Computed values

Q: What does r²SCAN give for Al2Na2P2S in #12?
A: The average Na-site bond length (2 nearest neighbors) is 2.828 Å.